compound	symmetry	case	functional	largest long-lived d-shell local moment in the paramagnetic state [Bohr magnetons]	maximum short-time (τ = 0) d-shell moment [Bohr magnetons]	ratio of the quasiparticle effective mass to the band mass
TbRu2P2(100) surface	I4/mmm, No. 139	6.0 Å thick layer	PBEsol+DMFT	0.110	1.451	1.115